Formula, Symmetry, Case, Functional, Remark, Result
wurtzite aluminium nitride, P6₃mc, "Hf_Al–Vac_N, net spin 1 μB at charge +1 and 2 μB at charge 0", r2SCAN, "such barriers missed their lab check, and real ones can be far lower", "classical e⁻ capture barrier (CCD curve crossing, q_initial = +1) 0.78 eV; Marcus-theory energy barrier to electron capture, initial charge +1 0.72 eV; ΔEb for h⁺ capture (Marcus), initial charge state 0 1.44 eV"
diamond cubic elemental silicon, -, "In_Si–Oᵢ, net spin 0 μB at charge +1 and 1 μB at charge 0", HISS, "such barriers missed their lab check, and real ones can be far lower", "ΔEb for hole capture, q = 0 (classical, from potential energy curves along the configuration coordinate) 0.02 eV; ΔEb for h⁺ capture (Marcus), initial charge state 0 0.02 eV"
cubic magnesium monoxide, Fm3̄m, "Sn_Mg defect, net spin 0 μB at charge +2 and 1 μB at charge +1", r2SCAN, "one charge is never the lowest (negative U); such barriers missed their lab check, and real ones can be far lower", "ΔEb for hole capture, q = +1 (classical, from potential energy curves along the configuration coordinate) 0.89 eV"
bixbyite In2O3, Ia-3, "Ti on In's site next to a vacancy of In, on the In site with 6 O neighbours at a mean 2.18 Å and the In site with 6 O neighbours at a mean 2.19 Å, net spin 1 μB at charge -1 and 0 μB at charge -2, in a metastable form at charge -1", DD-r²SCAN, "one charge is never the lowest (negative U); such barriers missed their lab check, and real ones can be far lower", "classical e⁻ capture barrier (CCD curve crossing, q_initial = -1) 0.01 eV; Marcus-theory energy barrier to electron capture, initial charge -1 0.02 eV"